DFT results

formula, space group, system, functional, remark, result
elementary step Si2H6_ad → 2 SiH3_ad on Rh(111) with a Cl precoverage of 4.0 × 10¹⁴ atoms/cm², -, slab cell with a surface area of 1.01 nm², RPBE//rev-vdW-DF2, not checked against measurements; it may split as it lands; an adsorbed state may be short-lived, "surface reaction energy ΔE, each adsorbate in its own cell -2.64 eV"
diamond (carbon), -, Si in an interstitial position (Si_{i}), DD-RSH-CAM, -, "nearest-neighbour distance d_NN of Si (neighbour: C), charge +2 1.71 Å; nearest-neighbour distance d_NN of Si (neighbour: C), charge +1 1.70 Å; nearest-neighbour distance d_NN of Si (neighbour: C), charge 0 1.70 Å; nearest-neighbour distance d_NN of Si (neighbour: C), charge -1 1.64 Å; nearest-neighbour distance d_NN of Si (neighbour: C), charge -2 1.59 Å"
bixbyite indium sesquioxide, Ia-3, "F substitutional on O (F_{O}), charge +1, atom: In with 5 O at 2.12 to 2.17 Å and 1 F at 2.29 Å, 2.3 Å from the defect", r²SCAN ΔSCF, "such values missed their lab check, which had only other elements", ΔE_B(In 3d) relative to the same site in the perfect lattice 0.64 eV; In 3d core-level binding energy shift relative to the average over In sites in the perfect crystal 0.60 eV; initial-state contribution to the In 3d core-level shift relative to the same site in the perfect crystal 0.61 eV; ΔE_B(In 3d) due to final-state effects (vs. the same site in the pristine host) 0.03 eV
amorphous TiO2 with 4.1 OH per nm², -, "reaction O-H* + HfCp2Me2 → O-Hf(C5H5)Me2* + CpH (HfCp2Me2 = bis(cyclopentadienyl)dimethylhafnium), 1.46 nm² cell, gas at 10 Pa", transition-state theory on optB88-vdW//r²SCAN+rVV10, r2SCAN+rVV10 missed its lab check on sticking probabilities; one patch of a glass that a learned potential made; with estimated vibrations, "lg(r_net / s⁻¹) per site, competing pathways excluded, T = 150 °C -0.8; lg(r_net / s⁻¹) per site, competing pathways excluded, T = 250 °C -1.0; lg(r_net / s⁻¹) per site, competing pathways excluded, T = 350 °C -1.2; lg(r_net / s⁻¹) per site, competing pathways excluded, T = 450 °C -1.4"
monoclinic hafnium dioxide, P21/c, "Bi substitutional on Hf (Bi_{Hf}), net magnetization 0 μB (q = +1), 1 μB (q = 0)", DD-r²SCAN, one charge is never the lowest (negative U); such values missed their lab check, 0 K emission peak width (FWHM) for capture of a CBM electron by the +1 charge state 0.66 eV
indium(III) arsenide, F-43m, "Y substituting for In at the (110) antiphase boundary, after a lateral shift from the ideal structure, charge state 0", PBEsol on r²SCAN geometries, not checked against measurements; the reference site may not be converged, "E_seg at the site nearest the fault plane, negative for binding 0.739 eV; minimum segregation energy among sites near the fault, negative if attractive -0.078 eV"
amorphous indium gallium zinc oxide with an atomic ratio of In:Ga:Zn = 2:2:1, -, "O atom (bonded to 3 In at 2.08 to 2.13 Å), pristine structure from quench run 1", HSE06 on r²SCAN geometries, such values missed their lab check; a learned potential made the glass, ¹⁷O quadrupole coupling C_Q (eQV_zz/h) 5.50 MHz
copper, Fm-3m, "pair of substitutional aluminum (replacing copper) and interstitial oxygen atoms, supercell size: 108 sites", PBEsol on rescaled r²SCAN geometries, not checked against measurements, maximum binding energy among the configurations examined (attraction positive) 0.648 eV
gas-phase reaction Ga(dmp) → Ga + dmp, -, dmp: 3-dimethylaminopropyl, a collision-limit estimate on ωB97M(2)//PBE0-D3(BJ), not checked against measurements, "log10(k∞,max/s⁻¹) at 200 °C -15.1; log10(k∞,max/s⁻¹) at 300 °C -9.4; log10(k∞,max/s⁻¹) at 400 °C -5.4"
otherwise passivated Si(110):H surface, -, "reaction Si3H8(g) → Si3H7* + H* (dissociative adsorption) at two bonded surface atoms (bare Si and bare Si), A_cell = 1.25 nm²", transition-state theory on r²SCAN+rVV10, this method missed its lab check on barriers, "decadic logarithm of the rate of passage over the barrier (s⁻¹ per empty site) starting from gas at 1 Torr and 400 °C 1.3; decadic logarithm of the rate of passage over the barrier (s⁻¹ per empty site) starting from gas at 1 Torr and 600 °C 1.1; decadic logarithm of the rate of passage over the barrier (s⁻¹ per empty site) starting from gas at 1 Torr and 800 °C 1.0; decadic logarithm of the rate of passage over the barrier (s⁻¹ per empty site) starting from gas at 1 Torr and 1000 °C 0.9; log10 k for the surface reaction of the adsorbed reactant (k in s⁻¹, 400 °C) 9.2; log10 k for the surface reaction of the adsorbed reactant (k in s⁻¹, 600 °C) 9.8"
"GaN (wurtzite), Y content 41.7% of cation sites", -, "no applied stress, one quasirandom Ga28Y20N48 supercell, single-domain homogeneous reversal by way of the h-BN-type structure", r²SCAN+rVV10, this method missed its lab check; real films switch at far lower fields, "intrinsic coercive field from the maximum slope of the switching path, forward 17.6 MV/cm; intrinsic switching field from the maximum slope of the energy path, backward 20.0 MV/cm"
AlOs, Pm-3m, Al_Os-V_Os pair, PBEsol + transition-state theory with r²SCAN vibrations, the same calculation in r2SCAN missed its lab check on diffusion in compounds, base-10 logarithm of the defect diffusivity in cm²/s at 300 °C -26.6